Formula, Space group, System, Theory, Remark, Result
Cd₇S₂Te₅, R3m, "neutral Te monovacancy (site 4 of 5), supercell of 42 atoms", HISS, -, theoretical widest gap near the Fermi level 1.196 eV; theoretical gap between filled and empty levels 1.196 eV
Fe₄Ir₃Ni, C2/m, -, HSE06, not the ground state, density of states within about 0.4 eV of the Fermi level 0.421 states/eV per atom; spin polarisation near the Fermi level -32.77 %; largest spin moment on one atom 3.401 μB
Mg₂Pb₄S₅Se, Pmm2, "neutral antisite Pb on the Mg sublattice (next to 4 S and 2 Se), 24-atom simulation cell, with respect to the elemental phases", PBEsol, -, defect formation energy 1.71 eV
Zr₄Al(001) surface, I4/m, 6.4 Å slab, optB88-vdW, -, density of states within about 0.2 eV of the Fermi level 1.213 states/eV per atom
CsBiSTe, R3m, -, HLE17, -, theoretical smallest direct gap 1.824 eV
Ti₂TaMn₃(110) surface, P4/mmm, 6.3 Å slab, WC, doubtful, net moment 0.63 μB per atom
TiS, P63/mmc, "Cu substituting for Ti, 1 in 18", GFN1-xTB (tight binding), -, density of states within about 0.4 eV of the Fermi level 3.128 states/eV per atom
NiAg4Al5, Pm, "Si substituting for Al (site 1 of 5), 1 in 20", r2SCAN, -, lattice constant a 2.903 Å; lattice constant b 4.251 Å; lattice constant c 12.66 Å; mean distance from the doped site to its 12 nearest neighbours 2.842 Å; change in volume per atom -0.034 %
Cr8Co, I4/mmm, -, SevenNet-l3i5 (machine-learned potential), -, volume 11.5 Å³ per atom
Cd6SSe2Te3, Pmm2, "neutral Te interstitial, 24-atom cell", PBEsol, -, theoretical widest gap near the Fermi level 0.424 eV; theoretical gap between filled and empty levels 0.424 eV
Co₂Pt₂Ni₃, R3m, -, r2SCAN, -, volume 12.3 Å³ per atom
ScZrSe, -, "(101)-oriented film, ~10 Å thick, indexed on the ordered crystal's axes, outermost Sc replaced by Y", vdW-DF2, -, theoretical band gap 0.00 eV